First-principles data

## SnSiGe$_2$ [R3m, #160]
PET-OMAD-S (machine-learned potential) results
average volume per atom: 24.7 Å³ per atom